DFT results

formula & system & theory & remark & surface stress along the cell's 7.33 Å edge (positive if tensile) [N/m] & surface stress perpendicular to the cell's 7.33 Å edge (positive if tensile) [N/m] & magnitude of the shear surface stress along the cell's 7.33 Å edge [N/m] \\
\hline
freestanding (111)-oriented monoclinic ZrO2 (P21/c) thin film with a thickness of 5 cation layers & NH groups replacing surface oxygen one for one, 4 per 49 Å² on each face & r2SCAN+rVV10 & not checked against measurements & 3.26 & 1.23 & 0.82 \\